DFT results

Crystal; Space group; System; Theory; Result
Zr2Sn3Al3; P-4m2; -; DFT-r2SCAN; average DOS within approximately ±0.2 eV of the Fermi level 0.483 states/eV per atom
β-indium monoselenide; -; +1.5% biaxial strain in the (0001) plane, other dimensions held; PBE+D3(BJ); "strain energy 2.950 meV atom⁻¹; average in-plane stress (tensile positive) 1.166 GPa"